Calculated properties

We ran HSE06 on r2SCAN geometries on an O atom (bonded to 1 In, 1 Ga and 2 Zn at 1.84 to 2.21 Å) in amorphous InGaZnO4 with a low mass density of 4.75 g cm⁻³ (defect-free quenched configuration #7) (remark: such values missed their lab check; a learned potential made the glass) and found that its quadrupole coupling C_Q of ¹⁷O is -3.24 MHz.
We ran DD-PBE0 on HSE06 geometries on Mg on Si's site next to N on O's site in alpha-quartz SiO2 (space group P3221) (charge +1, spin 1, about C1 symmetry, nucleus: Si with 3 O at 1.59 to 1.60 Å and 1 N at 1.93 Å, 1.93 Å from the atom with the most spin) (remark: the isotropic part lacks core polarization) and found that its isotropic ²⁹Si hyperfine coupling a is -15.0 MHz and its axial ²⁹Si hyperfine coupling b (A∥ = a + 2b) is -2.60 MHz.